compound	symmetry	system	method	remark	calculated electronic band gap [eV]	expt.
Mn5TeCl9	No. 18	-	DFT (r2SCAN)	-	0.94	-
Pd2S3	No. 59	-	HSE06 with spin-orbit coupling	-	1.06	-
Al2BeO4	No. 227	-	hybrid DFT (HSE06)	-	8.65	Al2BeO4 (Pnma): band gap = 9.0 eV (approximate value)
IrGa2O6	No. 136	-	hybrid DFT (HSE06)	-	1.03	-
CsSc3In3(NO2)F20	P-1	start: r²SCAN	GW (G₀W₀@r2SCAN)	-	8.57	-
Th2PaGa2P2	R-3m	-	hybrid DFT (HSE06)	-	0.00	-
C3H	No. 166	-	r2SCAN+rVV10	-	3.82	-
Pt3C	No. 166	-	DFT (r2SCAN)	-	0.00	-
Al3Be6Sr2BaAs9	No. 173	-	hybrid DFT (HSE06)	-	0.61	-
PON	No. 63	-	DFT (r2SCAN)	-	0.51	-
ScPtTmO5	No. 55	-	DFT (r2SCAN)	4f levels left out	2.32	-
baddeleyite-type HfO2	-	-	DFT (r2SCAN)	-	4.59	band gap = 5.7 eV (monoclinic)
AsS2	No. 4	-	hybrid DFT (HSE06)	-	2.06	-
MgCu2O4	No. 227	-	hybrid DFT (HSE06)	-	2.09	-
Cd5Mn2Fe8Ga6S28	I-42m	-	hybrid DFT (HSE06)	-	1.66	-
MnCs2H9	No. 194	-	hybrid DFT (HSE06)	-	4.75	-
LiSr2FeN2	P42/mmc	-	hybrid DFT (HSE06)	-	0.00	-
HfTcO4	P2/c	-	hybrid DFT (HSE06)	-	3.27	-
TaCo2O6	No. 162	-	DFT (r2SCAN)	-	0.00	-
AuFeTe2	No. 122	-	hybrid DFT (HSE06)	-	0.78	-
Cd4P2IBr	I-42m	-	hybrid DFT (HSE06)	-	1.86	-
Rb3SbTe4	No. 36	-	G0W0 with spin-orbit coupling	-	1.77	-
ordered Mg0.4Cd0.6S	No. 44	-	r2SCAN+rVV10	-	2.33	-
TcNb3	No. 225	-	DFT (r2SCAN)	-	0.00	-
Ce2Co3AlH6	R-3m	no spin	DFT (r2SCAN)	-	0.00	-
K2CsSi2NH4F20	No. 4	start: r²SCAN	GW (G₀W₀@r2SCAN)	-	10.55	-
TaSc2FeS6	No. 162	-	HSE06+D3	-	0.15	-
WIn2N4	No. 63	-	DFT (r2SCAN)	-	1.49	-
Sn2Ru2Fe2NbTi	No. 115	-	DFT (r2SCAN)	-	0.00	-
AlCu4Te5	No. 82	-	BEEF-vdW	-	0.00	-
Sc8MgK10GeS20	No. 3	-	hybrid DFT (HSE06)	-	1.94	-
Tc2ThO6	No. 62	-	hybrid DFT (HSE06)	-	2.63	-